Computed values

formula	symmetry	case	theory	remark	result
sphalerite-structure Al₀.₇₅Sc₀.₂₅N:Y (12.5 at.% of cations)	-	stress-free, Al₃₀Sc₁₂Y₆N₄₈ SQS supercell, one configuration	r2SCAN+rVV10	-	average effective coordination number of N 3.7; mean bond length around N 1.968 Å
pristine Cu(111) surface	-	etch step CF4(g) → CF3 (on 1 Cu) + F (on 3 Cu) (CF4 breaking its C-F bond), 0.88 nm² surface cell	rev-vdW-DF2//r2SCAN+rVV10	not checked against measurements	adsorption energy before reaction (negative if bound) -0.12 eV; reaction energy from the separated reactants to the product 0.21 eV
gaseous WEtF5	-	name: ethylpentafluorotungsten	ωB97M-V without VV10//ωB97X-D3(BJ)	not checked against measurements	isotropic static electronic polarizability 10.9 Å^3
the aqueous cleavage of the Si-N bond of Si(NH2)3-NHSiH3 (a cluster model of silicon nitride) by water (helped by NH3)	-	3 further explicit waters, etchant at 1 mol/L, associative path	B3LYP-D4/C-PCM	this method missed its lab check; ωB97M-V's Si-N barriers are far below those from measured etch rates	ΔG(lower → upper point) at T = 25 °C using the barrier-determining pair from ωB97M-V 76.5 kJ/mol
gas-phase reaction Se(OtBu)2 + H2O → Se(OH)(OtBu) + tBuOH	-	-	ωB97M-V//PBE0-D3(BJ)	not checked against measurements; the barrier from the reactants' complex may be much higher	enthalpy of activation at 298 K (one step, relative to separated reactants) 132.3 kJ/mol; one-step Gibbs activation energy at 298 K and 1 bar with respect to the free reactants 178 kJ/mol; one-step Gibbs activation energy at 500 K and 1 bar with respect to the free reactants 210 kJ/mol; one-step Gibbs activation energy at 700 K and 1 bar with respect to the free reactants 241 kJ/mol
Ru⁻ + C₂H₄ channel in DEA to Ru(C₂H₄) in the gas phase	-	-	ωB97M-V//ωB97X-D3(BJ)	not checked against measurements; an atom's spin-orbit lowering may be too small	thermodynamic threshold (T = 0 K) 0.61 eV
shorted BaTiO₃-based FeCAP (P4mm phase, (001) orientation) with Au(001) electrodes	-	16 cation layers, TiO₂-terminated bottom and BaO-terminated top, fcc Au strained to match the film, abrupt interfaces, single domain, polarization up after spontaneous reversal from down	LDA on r2SCAN+rVV10 geometries	not checked against measurements; sensitive to the k-mesh; a band edge is near the Fermi level in r2SCAN+rVV10, so carriers may spill into the film	out-of-plane electric field E_z inside the film (negative if antiparallel to P) 0.5 MV/cm
the reaction Al(acac)(CH3)2* → Al(CH3)2* + acac* on Mo(321)	-	acac: acetylacetonate	harmonic transition-state theory on optB88-vdW//rev-vdW-DF2	the same calculation in rev-vdW-DF2 missed its lab check on barriers; the barrier may be far too high, as the path may not begin at the reactant's lowest pose	lg(k_fwd/s⁻¹) at 200 °C 4.2; lg(k_fwd/s⁻¹) at 300 °C 5.9; lg(k_fwd/s⁻¹) at 400 °C 7.0; log10 of the reverse reaction rate per site in s⁻¹ at unit coverages and 300 °C 5.3; log10 of the reactive sticking probability at 300 °C 0.0
flake-C13 adsorbed on Ir(111)	-	flake-C13: three fused rings of six bare carbon atoms, around one that they share	rev-vdW-DF2	this method missed its lab check	formation energy relative to CH₄(g) and H₂(g) 20.96 eV
clean (001) surface of C54-TiSi₂	-	inhibitor layer of butanal (bound by butanal → C4H7O* + H*), 1.57 nm² supercell	r2SCAN+rVV10	this method missed its lab check on layers' densities and losses; the slab has a lower form	reaction energy per additional molecule on increasing the coverage from 3.8 to 4.5 nm⁻² -0.52 eV
amorphous mixed oxide of indium, gallium and zinc in the atomic proportions 10:1:1	-	O atom (bonded to 3 In and 1 Zn; 2.45 Å from the defect) at an O vacancy (charge +2; the missing O was bonded to 3 In and 1 Zn; nearest metals Zn at 2.3 Å, In at 2.3 Å, In at 2.4 Å, In at 2.7 Å and Zn at 3.1 Å)	DFT (r2SCAN)	not checked against measurements; a learned potential made the glass; without the cell's charged background, about 0.2 eV higher per unit of positive charge; with the core hole its sign may differ	initial-state ΔBE(O 1s) vs. the O mean in the defect-free film 0.93 eV; ΔE_B(O 1s, initial state) with respect to the same site in the defect-free cell 0.57 eV
amorphous InGaZnO4	-	Zn atom (bonded to 3 O and 1 H; to 4 O without the defect; 1.88 Å from the defect) at an O vacancy holding one H (charge +1; as H on metal; the missing O was bonded to 1 In, 2 Ga and 1 Zn; nearest metals Ga at 1.9 Å, Zn at 2.1 Å, In at 2.3 Å, Ga at 2.5 Å and Ga at 2.9 Å)	DFT (r2SCAN)	such values missed their lab check; a learned potential made the glass	zinc-67 quadrupolar coupling C_Q 30.6 MHz; η (EFG) 0.36
alpha-quartz silica	No. 154	N atom occupying an O lattice site, total magnetic moment 1 μB for q = 0 and 0 μB for q = -1	hybrid DFT (HSE06)	such values missed their lab check	Franck–Condon relaxation energy in charge state 0 after a vertical transition from charge state -1 1.30 eV; Huang–Rhys factor on the q = 0 potential energy surface, starting from the q = -1 structure 21; effective phonon frequency ħΩ for charge state 0 in the 0/-1 configuration coordinate diagram 52 meV; Franck–Condon relaxation energy in charge state -1 after a vertical transition from charge state 0 1.35 eV; Huang–Rhys factor on the q = -1 potential energy surface, starting from the q = 0 structure 21; effective phonon frequency ħΩ for charge state -1 in the 0/-1 configuration coordinate diagram 57 meV
amorphous mixed oxide of indium, gallium and zinc in the atomic proportions 4:2:3	-	In atom (bonded to 6 O; 2.77 Å from the defect) at interstitial H (charge +1; as a hydroxyl; nearest metals In at 2.7 Å, Ga at 2.7 Å, In at 2.8 Å, In at 2.8 Å and Ga at 3.2 Å)	DFT (r2SCAN)	not checked against measurements; a learned potential made the glass; without the cell's charged background, about 0.2 eV higher per unit of positive charge; with the core hole its sign may differ	initial-state ΔBE(In 1s) vs. the In mean in the defect-free film 0.05 eV; ΔE_B(In 1s, initial state) with respect to the same site in the defect-free cell 0.25 eV
bare RuAl (110) substrate	-	intact adsorbed HCHO, 1.00 nm⁻² coverage	r2SCAN on r2SCAN+rVV10 geometries	-	electron work function (EWF) with adsorbate 4.60 eV
amorphous mixed oxide of indium, gallium and zinc in the atomic proportions 4:1:1	-	In atom (bonded to 6 O; 3.72 Å from the defect) at interstitial H (charge -1; as H on metal; nearest metals Zn at 1.7 Å, In at 2.3 Å, In at 2.4 Å, In at 2.5 Å and In at 3.0 Å)	DFT (r2SCAN)	not checked against measurements; a learned potential made the glass; usually not the lowest form at this charge; includes a lasting rearrangement of the glass; without the cell's charged background, about 0.2 eV higher per unit of positive charge; with the core hole its sign may differ	initial-state ΔBE(In 1s) vs. the In mean in the defect-free film -0.22 eV; ΔE_B(In 1s, initial state) with respect to the same site in the defect-free cell 0.06 eV
polar orthorhombic (Pca21) ZrO2 with S on 6.25% of the anion sites	-	stress-free, Zr32O60S4 cell, single domain, axis 1 the long one and 3 along the polarization as counted from fluorite	r2SCAN+rVV10	-	electronic (clamped-ion) part of the piezoelectric coefficient e33 0.51 C/m2; ionic contribution to the piezoelectric coefficient e33 -2.25 C/m2; frozen-ion elastic constant C33 377 GPa
SnS-type monolayer SnS	-	at -2% strain along the zigzag axis with the other axis held, in a form with no polar shift, on the polar form's lattice	DFT (PBEsol)	not checked against measurements	energy relative to the polar phase 1.79 meV per 4-atom cell
TiN(111) capped by 1 ML O in the next-layer N positions, with one in three O bearing H	-	Hf(NO3)4 adsorbed, 0.93 nm² supercell	transition-state theory on optB88-vdW//r2SCAN+rVV10	not checked against measurements; includes a rearrangement of the surface	Arrhenius activation energy for molecular desorption (250 °C) 1.96 eV; common logarithm of k_des in s⁻¹ for the molecularly adsorbed species leaving intact at 150 °C -3.1; common logarithm of k_des in s⁻¹ for the molecularly adsorbed species leaving intact at 250 °C 1.4; common logarithm of k_des in s⁻¹ for the molecularly adsorbed species leaving intact at 350 °C 4.4; common logarithm of k_des in s⁻¹ for the molecularly adsorbed species leaving intact at 450 °C 6.6
SiGe (F-43m) with B replacing 0.926% of the Si atoms (2.2×10²⁰ cm⁻³)	-	chemically ordered alloy, periodic neutral impurities, r2SCAN lattice of the undoped host, spin-orbit coupling neglected	DFT (r2SCAN)	the same calculation in HSE06 missed its lab check	hole conductivity effective mass 0.289 m0; unscreened Drude plasma energy 1.02 eV
initially bare bixbyite-type In₂O₃(111) after O → 2 Br exchange at 5.1 O sites per nm²	-	removal of one surface atom as InBr3(g), 1.78 nm² surface cell	HSE06//r2SCAN+rVV10	not checked against measurements; a rebuilt layer, which a real surface needn't reach; an upper bound	energy required for removal at the least strongly held site found, any ligands being taken from the surface 0.34 eV
GeH₄ on hydroxylated h-La₂O₃(0001) (10.0 OH/nm²)	-	not dissociated, surface concentration 0.83E14 cm-2	r2SCAN+rVV10	one of several forms of this termination; the surface is metastable, as it has a lower form	length of the shortest adsorbate-to-surface H-La bond 2.90 Å; largest change in d(Ge–H) from the free to the adsorbed molecule 0.006 Å
second transition structure along the aqueous pathway for H₃O⁺-assisted Si–N scission by HF in SiCN modeled as a Si(CH₃)(NH₂)₂-NHSiH₃ cluster	-	3 further explicit waters, etchant at 1 mol/L, its parts already together, associative path; at this point: 2 H transfers	B3LYP-D4/C-PCM	-	silicon–nitrogen separation along the bond to the leaving group 1.764 Å; imaginary frequency (absolute value) 622 cm⁻¹
gas-phase reaction Zn(tfac)2 → Zn(tfac) + tfac	-	tfac: trifluoroacetylacetonato	ωB97M(2)//PBE0-D3(BJ)	not checked against measurements	BDE at 298 K 428.5 kJ/mol